DFT results

crystal & system & functional & remark & result \\
\hline
Cu vacancy on Al/Cu-terminated D513 Cu2Al3(11-20) & ideal truncation of the bulk crystal & PBEsol & the same calculation in r2SCAN missed its lab check on pure metals' adatoms; this ideal face wouldn't be stable in equilibrium & migration barrier parallel to [001] 1.18 eV; sum of formation and migration energies for diffusion along [001], stoichiometric composition at 300 °C 1.62 eV; activation energy for migration across [001] 1.18 eV; total activation energy of diffusion (E_form + E_mig), direction perpendicular to [001], stoichiometric crystal at 300 °C 1.62 eV \\
otherwise H-covered Si(001)-2×1, with one As atom in the nearest like top site that isn't bonded to the site & reaction Cl* + H* → HCl(g) (recombinative desorption) at neighbouring atoms of two dimers in one row (Si-Cl and Si-H), no H on As, 2.36 nm² cell & r2SCAN+rVV10 & - & ΔE_ZPE of activation -0.08 eV; zero-point energy correction to the reaction energy to the separated products -0.08 eV \\
gaseous Ni(HCOO)Cp & - & PW6B95-D3(BJ)//ωB97X-D3(BJ) & the singlet is spin-contaminated, so the true gap may be twice this & ΔE(triplet → singlet) 25.5 kJ/mol \\
hexafluoroacetylacetone (enol) adsorbed on amorphous SiO2 with 2.1 OSiMe3 and 2.1 OH per nm² & associative (non-dissociative) adsorption at 0.69 nm⁻² & r2SCAN+rVV10 & not checked against measurements; one small patch, and a learned potential made the glass; the surface is metastable, as it has a lower form & electronic adsorption energy ΔE_ads, exothermic negative -0.68 eV \\